Calculated properties

Crystal; Space group; Case; Method; Remark; Result
Zr3Ni4Sb2As2; Fmm2; neutral As vacancy, 33-atom cell; HSE06; doubtful: the moment doesn't fit the electron count, so bands are partly filled on this k-mesh; "computed widest gap near the Fermi level 0.418 eV; computed gap between filled and empty levels 0.000 eV; net spin moment of the cell 0.750 μB; largest spin moment on one atom 0.098 μB"
tetragonal LaAgF4(101) surface; P4/mmm; d_slab = 9.9 Å; r2SCAN+D3(BJ); -; surface energy 0.5 J/m²
tetragonal CuIn2PSe2(100) surface; I-4m2; d_slab = 4.1 Å; HSE06; -; computed band gap 1.4 eV
orthorhombic Cd2ZnS2Te(100) surface; Imm2; d_slab = 6.2 Å; HSE06; doubtful: the cells may differ in a second way, such as a distortion that only some of them made, so their differences needn't come from the stated change; computed band gap 2.3 eV
tetragonal Ba3Fe2SnO9; P4/mmm; neutral Ba vacancy (site 1 of 2), 30-atom cell, chemical potentials of the pure elements; r2SCAN; -; formation energy 9.2 eV
tetragonal Zr2MoAu(110) surface; P4/mmm; d_slab = 9.6 Å; WC; -; density of states within about 0.2 eV of the Fermi level 0.950 states/eV per atom
rhombohedral SnSb2Te4; R-3m; Ga incorporated on the Sn sublattice, substitution level 1/4; HSE06; -; "computed widest gap near the Fermi level 0.381 eV; computed gap between filled and empty levels 0.000 eV"
Sc3In2Se6; -; (010) film, ≈12-Å-thick layer, indices in the ordered crystal's lattice basis; PBEsol; -; density of states within about 0.2 eV of the Fermi level 0.301 states/eV per atom
orthorhombic Pt3Ge2; Cmcm; Re incorporated on the Pt sublattice (10-fold site), substitution level 1/18; HISS; -; density of states within about 0.4 eV of the Fermi level 0.303 states/eV per atom
CsCl-type nickel monoaluminide; -; Hf incorporated on the Al sublattice, 12.5% Hf-doped; rev-vdW-DF2; -; density of states within about 0.4 eV of the Fermi level 0.485 states/eV per atom
trigonal SrSiV2O8; P-3; -; PET-OMat-S (machine-learned potential); -; "shear modulus (Hill average) 42.06 GPa; Young's modulus (Hill average) 108.3 GPa; elastic constant C11 181.4 GPa; elastic constant C12 89.71 GPa; elastic constant C13 41.68 GPa; elastic constant C33 106.1 GPa"
Cu2CdGeSe3Te; Cm; S substituting for Te, 1 in 4; optPBE-vdW; doubtful: it includes the strain energy of another functional's geometry; substitution energy -0.6 eV
monoclinic Ag2CdSiSSe3; Cm; -; HSE06; -; "lattice constant a 8.106 Å; lattice constant b 8.211 Å; lattice constant c 7.223 Å; density 5.189 g/cm³; mean distance to the nearest neighbour 2.356 Å; β of the conventional cell 123.7 °"
monoclinic CoAu5InSn; Pm; -; HSE06; doubtful: it includes the strain energy of another functional's geometry; energy of mixing from CoAu5In2 and CoAu5Sn2 in the Pm structure -20.88 meV/atom
PtAg2; P2/m; (100) surface, 20.8 Å film; HSE06; -; computed band gap 0.0 eV
tetragonal Nb8Au(100) surface; I4/mmm; d_slab = 19.3 Å; PET-MAD-S 1.6 (machine-learned potential); -; surface energy 2.8 J/m²
orthorhombic HfNiP; Pnma; vanadium incorporated on the Hf sublattice, substitution level 1/8; HSE12; -; density of states within about 0.4 eV of the Fermi level 0.292 states/eV per atom
monoclinic FeTi2Si2(010) surface; C2/m; d_slab = 3.7 Å; PBEsol; -; surface energy 2.6 J/m²
tetragonal MgPd2Cu; I4/mmm; -; BEEF-vdW; -; density of states within about 0.4 eV of the Fermi level 0.236 states/eV per atom
Ni7SiAl8; I4/mmm; close pair; PET-OMAD-S (machine-learned potential); -; interaction energy of the pair (negative for attraction) 0.036 eV
cubic Mn3ZnC; Pm-3m; Cd incorporated on the Zn sublattice, substitution level 1/7; r2SCAN; -; "density of states within about 0.4 eV of the Fermi level 0.395 states/eV per atom; spin polarisation near the Fermi level -11.25 %; net spin moment of the cell 69.58 μB; largest spin moment on one atom 3.245 μB"
orthorhombic tin monosulfide; Amm2; -; r2SCAN+rVV10; -; density of states within about 0.4 eV of the Fermi level 0.051 states/eV per atom
Ta2WMoN4; P3m1; neutral W-on-Ta antisite (site 2 of 2), 32-atom cell; optB86b-vdW; doubtful: the cells may differ in a second way, such as a distortion that only some of them made, so their differences needn't come from the stated change; density of states within about 0.4 eV of the Fermi level 0.296 states/eV per atom
tetragonal K2FeGeTe4; I-42m; neutral K vacancy, 32-site supercell; HSE06; -; "computed widest gap near the Fermi level 0.217 eV; net spin moment of the cell 17 μB; largest spin moment on one atom 3.725 μB"